alpha-gallium oxide [#167], interstitial Pd (Pd_i) | DD-RSH-CAM (remark: a lower state may be missing; this method missed its lab check on levels) | zero phonon line (electron capture at charge +3) 3.38 eV | relaxation energy (electron capture at charge +3) 1.52 eV | mean phonon energy (electron capture at charge +3) 78 meV | lower bound on the Huang Rhys factor (electron capture at charge +3) 19.4 | classical barrier to nonradiative capture (electron capture at charge +3) 0.57 eV | emission peak if radiative (electron capture at charge +3) 1.86 eV